formula, space group, system, theory, result
Cu2MgSnTe4, I-4, N on Te's site, HSE, transition level ε(0/-) measured from the VBM 0.05 eV; transition level ε(0/-) measured down from the CBM 0.66 eV
MnTe₂S₆, "C2/m, no. 12", "(10-1) surface plane, terminated by S over Te, from the bulk band edges", r²SCAN+rVV10, ionization energy 5.20 eV
marcasite FeS₂, "Pnnm, no. 58", F on the S site, r²SCAN with HSE06 band edges, emission linewidth at room temperature for hole capture by the -1 charge state 0.27 eV
AgCrHfS4, Imma, "(001) surface, ending in 2 S over 2 Hf, from the bulk band edges", r²SCAN, ionization energy 5.85 eV